Simulation summary

crystal & symmetry & functional & result \\
\hline
orthorhombic YNiSn$_{2}$ & Pnma, No. 62 & DFT (r2SCAN) & density of states at the Fermi energy including spin-orbit interaction 0.33 per eV per atom \\
triclinic Ag$_{2}$Te$_{2}$Se$_{3}$ & P$\bar{1}$, No. 2 & r2SCAN+rVV10 & interband part of Im ε(ω) at a photon energy of 3 eV 6.9; interband part of Im ε(ω) at a photon energy of 5 eV 6.0 \\
monoclinic Sr$_{3}$Co$_{2}$IrO$_{9}$ & C2, No. 5 & r2SCAN+U & energy separation to the next valence band of the same spin 0.00 eV \\
monoclinic NaAlGe$_{2}$O$_{6}$ & C2/c, No. 15 & DFT (r2SCAN) & average Bader charge of Na 0.89 e; average Bader charge of Al 2.57 e; average Bader charge of Ge 2.54 e; average Bader charge of O -1.42 e \\
tetragonal Ti$_{2}$SiAs$_{3}$ & P$\bar{4}$m2, No. 115 & DFT (r2SCAN) & volume-specific absorption cross-section σ$_{abs}$/V of a small sphere in H₂O (400–700 nm) 7.9 μm²/μm³; volume-specific absorption cross-section σ$_{abs}$/V of a small sphere in H₂O (700–1350 nm) 3.6 μm²/μm³ \\
K2SnSe3 & P-1 & r2SCAN+rVV10 & ∂E$_{g}$/∂p 0.1 meV/GPa; theoretical volumetric deformation potential of the energy gap 0.00 eV; theoretical a$_{V}$ (lowest direct gap) 0.00 eV; bulk modulus 16.6 GPa \\
tetragonal Ca$_{5}$Si$_{3}$ & I4/mcm, No. 140 & DFT (r2SCAN) & volume-specific absorption cross-section σ$_{abs}$/V of a small sphere in H₂O (400–700 nm) 13 μm²/μm³; volume-specific absorption cross-section σ$_{abs}$/V of a small sphere in H₂O (700–1350 nm) 2.9 μm²/μm³ \\
monoclinic Ba$_{3}$MgAu$_{3}$ & C2/m, No. 12 & DFT (r2SCAN) & Ba 5p orbital occupancy per atom 6.0; DOS-weighted average of E − E$_{F}$ over occupied Ba 5p states -14.32 eV; Au 5d orbital occupancy per atom 9.8; DOS-weighted average of E − E$_{F}$ over occupied Au 5d states -4.70 eV \\
monoclinic Rb$_{2}$TlBi & P2$_{1}$/m, No. 11 & r2SCAN+rVV10 & closest Tl–Bi contact distance 3.08 Å; closest Rb–Tl contact distance 3.75 Å \\
V2SiC & P63/mmc & DFT (r2SCAN) & unscreened Drude plasma energy 3.50 eV; minimum principal-axis bare plasma energy ħω_p,min 3.32 eV; energy of the lowest plasmon mode 21.91 eV; solar absorptivity of the opaque material 46 %; daylight transmittance of a 10 nm film 26 %; energy width ΔE of the hyperbolic window 0.00 eV \\
tetragonal La$_{2}$Bi$_{2}$OS$_{4}$F & P$\bar{4}$m2, No. 115 & DFT (r2SCAN) & unscreened plasma frequency 4.41 eV; rms Fermi velocity ⟨v_F²⟩^(1/2) 7.84 ×10⁵ m/s; ρ$_{0λ}$ product 21.2 ×10⁻¹⁶ Ω m²; minimum plasma frequency 0.15 eV; maximum plasma frequency 5.40 eV; resistivity × MFP along the best axis 14.1 ×10⁻¹⁶ Ω m² \\
cubic Cs$_{4}$MnGe$_{3}$Br$_{12}$ & Im$\bar{3}$m, No. 229 & hybrid DFT (HSE06) & largest absolute integrated magnetization in any Mn atomic sphere 4.54 μB \\
rhombohedral NiPt$_{3}$O$_{8}$ & R$\bar{3}$m, No. 166 & r2SCAN+rVV10 & closest Ni–O contact distance 1.91 Å; closest Pt–O contact distance 2.01 Å \\
tetragonal Y$_{2}$ScCSb & P4/mmm, No. 123 & DFT (r2SCAN) & unscreened Drude plasma energy 4.27 eV; energy of the lowest plasmon mode 15.26 eV; plasmonic quality factor −ε$_{1}$/ε$_{2}$ at 633 nm 0.03; solar absorptivity of the opaque material 53 %; daylight transmittance of a 10 nm film 49 %; energy width ΔE of the hyperbolic window 0.00 eV \\
monoclinic In(TeO$_{3}$)F & P2$_{1}$/c, No. 14 & r2SCAN+rVV10 shifted to the HSE06 gap & direct-transition absorption onset at α = 1 × 10⁴ cm⁻¹ 5.01 eV; theoretical absorption onset energy minus bandgap 0.15 eV; direct-transition absorption onset at α = 10 × 10⁴ cm⁻¹ 5.21 eV; linear absorption coefficient (direct transitions, 589 nm) 0.00 per μm; ideal PCE at 0.5 μm absorber thickness (direct transitions only) 0.0 % \\
orthorhombic Ni$_{5}$PdAl$_{6}$ & Cmmm, No. 65 & DFT (r2SCAN) & average Bader volume of Ni 17.6 Å³; average Bader volume of Pd 22.0 Å³; average Bader volume of Al 6.0 Å³ \\